DFT results

amorphous HfO2 with 6.7 OH per nm², reaction O-H* + HfCl4 → O-HfCl3* + HCl at a full inhibitor layer of pinacolborane (bound by HBpin + H* → BC6H12O2* + H2; 3.3 per nm²), less one molecule per cell,, 1.19 nm² cell, gas at 10 Pa | transition-state theory on optB88-vdW//r2SCAN+rVV10 (remark: not checked against measurements; one patch of a glass that a learned potential made; the rate leaves out the wait in a deeper state, so may be far too fast; with estimated vibrations) | −kB d ln k_des/d(1/T) of the gaseous product at 250 °C 0.26 eV | 250 °C desorption rate constant of the gaseous product, as log10(k/s⁻¹) 11.7
bare W(110), reaction C4H9S* + H2O → BuSH + OH* at a full inhibitor layer of butanethiol (bound by BuSH → C4H9S* + ½ H2; 6.1 per nm²), 1.48 nm² cell, gas at 10 Pa | transition-state theory on optB88-vdW//r2SCAN+rVV10 (remark: r2SCAN+rVV10 missed its lab check on layers' densities and losses) | decadic logarithm of the reverse reaction rate constant, k in s⁻¹, at 250 °C 11.5 | −kB d ln k_des/d(1/T) of the gaseous product at 250 °C 1.19 eV | 250 °C desorption rate constant of the gaseous product, as log10(k/s⁻¹) 7.3 | lg of the reactive collision probability at the surface at 250 °C -11.8
clean TiN(100) surface, inhibitor layer of iodoethane (bound by EtI → C2H5* + I*), 1.78 nm² cell | rev-vdW-DF2//r2SCAN+rVV10 (remark: r2SCAN+rVV10 missed its lab check on layers' densities and losses; its electronic state is in doubt) | areal density at saturation (limit: no sites left, or further molecules bound more than 0.6 eV less strongly than the first) 2.2 molecules per nm²
clean (0001) surface of ruthenium, reaction HfI4 → HfI3* + I* at a full inhibitor layer of bis(dimethylamino)dimethylsilane (bound by SiMe2(NMe2)2 → SiC6H17N2* + ½ H2; 1.9 per nm²), less one molecule per cell,, 1.57 nm² cell | optB88-vdW//r2SCAN+rVV10 (remark: not checked against measurements) | ΔEr for forming the adsorbed products from the non-interacting reactants -3.79 eV
methylated amorphous SiO2 (a model of SiOCH), with 2.8 Si-CH3 and 1.4 OH per nm², reaction O-[C3H9Si]* + SiH(NMe2)3 → O-SiH(NMe2)2* + [C3H9Si]NMe2 (SiH(NMe2)3 = tris(dimethylamino)silane) at a full inhibitor layer of (dimethylamino)trimethylsilane (bound by SiMe3(NMe2) + H* → SiC3H9* + C2H7N; 0.7 per nm²), 1.45 nm² cell, gas at 10 Pa | transition-state theory on optB88-vdW//r2SCAN+rVV10 (remark: not checked against measurements; from a constrained structure, not a true saddle; one patch of a glass that a learned potential made; the slab may have a lower form; with estimated vibrations) | log10 of net reaction events per site per second at 150 °C, disregarding competing reactions -16.2 | log10 of net reaction events per site per second at 250 °C, disregarding competing reactions -13.8 | log10 of net reaction events per site per second at 350 °C, disregarding competing reactions -12.0
bare Cu(111), (tert-butylimido)tris(dimethylamido)tantalum adsorbed on a full inhibitor layer of butanethiol (bound by BuSH → C4H9S* + ½ H2; 6.1 per nm²), less one molecule per cell,, 1.48 nm² cell | rev-vdW-DF2//r2SCAN+rVV10 (remark: not checked against measurements) | molecular adsorption energy, E(surface + molecule) − E(surface) − E(molecule) -0.59 eV